Within r²SCAN, In2GaP3 (space group Imm2) (gap: 1.545, wavelength: 589) is found to have an absorption coefficient at 589 nm of 3.74 per μm and a computed Kane parameter E_p for the transition across the lowest direct bandgap of 4.24 eV.